DFT results

Task: estimate the r2SCAN result for hexagonal La2O2S.
Answer: D_calc 5.72 g/cc, ΔE vs. competing phases -121 meV/atom and cohesion energy 6.76 eV atom⁻¹
When La2O2S (P-3m1) is measured, the density is 5730 kg/m³.

Q: What does r2SCAN give for Mo6HfK8O24 in No. 14?
A: The D_calc is 3.49 g/cc, the ΔE vs. competing phases is -6 meV/atom and the cohesion energy is 5.34 eV atom⁻¹.

Task: estimate the HSE06 result for Al3In4LiAs6Te2 in No. 81.
Answer: calculated smallest direct gap 1.51 eV and bandgap calculated with spin–orbit coupling (SOC) 1.34 eV

Q: What does r2SCAN give for Ta2MoC3 in I4/mmm?
A: The volume is 10.9 Å³ per atom.

Q: What does derived from HSE06, and from the study of doping limits (r2SCAN+rVV10, against HSE06's band edges) give for ScMg2SbN4 in No. 13?
A: The energy difference between the n-type and p-type doping limits is 0.08 eV.

Q: What does r2SCAN+rVV10 give for CdSb2O6 (0001) in No. 162?
A: The semilocal IP is 7.56 eV and the semilocal electron affinity χ = E_vac − E_C is 5.13 eV.

Task: estimate the r2SCAN result for beta-MoAg2O4 (100).
Answer: ionisation energy 6.30 eV

Task: estimate the HSE06 result for ZnTiMoO6 in Pbcn.
Answer: calculated bandgap 3.94 eV

Task: estimate the r2SCAN result for Sn4Ru3Sb3 in No. 229.
Answer: D_calc 9.16 g/cc, ΔE vs. competing phases 14 meV/atom, cohesion energy 4.15 eV atom⁻¹ and electronic density of states at the Fermi level N(E_F) 0.04 per eV per atom

Task: estimate the the study of a defect (r2SCAN, against HSE06's band edges) result for Zr on the Ta site in Ta2O5 in No. 129.
Answer: formation energy of the dopant with the Fermi level at midgap 1.24 eV

Q: What does r2SCAN+U give for Ga3FeLa4O12 in No. 167?
A: The D_calc is 7.07 g/cc and the ΔE vs. competing phases is 8 meV/atom.

Q: What does r2SCAN give for Sn3Pt7 (100) in No. 12?
A: The workfunction is 4.52 eV.

Q: What does r2SCAN give for Sn9Sb6OSe2 in No. 1?
A: The bulk modulus B_0 is 33 GPa.

Q: What does PBEsol give for Al14Co16SiB in No. 8?
A: The D_calc is 6.45 g/cc, the ΔE vs. competing phases is 48 meV/atom and the electronic density of states at the Fermi level N(E_F) is 0.58 per eV per atom.

Q: What does r2SCAN give for MgCd2ZnS4 in I-42m?
A: The ΔH_f is -1.05 eV atom⁻¹.

Q: What does r2SCAN give for NdFe2Si2 in I4/mmm (remark: 4f moments left out)?
A: The largest site-resolved magnetic moment is 2.66 μB, the magnetization is 0.72 T, the spin polarization ratio at the Fermi energy (absolute value) is 12 % and the energy gain of the FM state over the most stable alternative spin configuration is 28 meV per magnetic atom.